crystal, case, functional, remark, result
α-cristobalite SiO2(101) with 4.9 Si-CH3 per nm², "etch step (*O)3Si(CH3) + H2O(g) → (*O)3Si(OH) + CH4(g) (H2O replacing CH3), computational cell spanning 1.63 nm² in the surface plane", transition-state theory on RPBE//r2SCAN+rVV10, r2SCAN+rVV10 missed its lab check on barriers, decadic logarithm of the barrier-crossing frequency per vacant site in s⁻¹ from the gas at 1 Torr and 25 °C -38.5; decadic logarithm of the barrier-crossing frequency per vacant site in s⁻¹ from the gas at 1 Torr and 250 °C -21.2; decadic logarithm of the barrier-crossing frequency per vacant site in s⁻¹ from the gas at 1 Torr and 600 °C -11.9
otherwise Cl-passivated Si(001)-2×1 surface, "reaction AsH3(g) → AsH2* + H* (dissociative adsorption) at the two atoms of one dimer (bare Si and bare Si), cell cross-section 2.36 nm² parallel to the surface", transition-state theory on RPBE//r2SCAN+rVV10, r2SCAN+rVV10 missed its lab check on barriers, "log10 of the number of barrier crossings per second per free site from the gas at 1 Torr, 600 °C 2.0; log10 of the number of barrier crossings per second per free site from the gas at 1 Torr, 800 °C 2.1; log10 of the number of barrier crossings per second per free site from the gas at 1 Torr, 1000 °C 2.2; base-10 logarithm of the rate constant (s⁻¹) at 400 °C, with the adsorbed state as the initial state 9.4; base-10 logarithm of the rate constant (s⁻¹) at 600 °C, with the adsorbed state as the initial state 10.2; base-10 logarithm of the rate constant (s⁻¹) at 800 °C, with the adsorbed state as the initial state 10.7"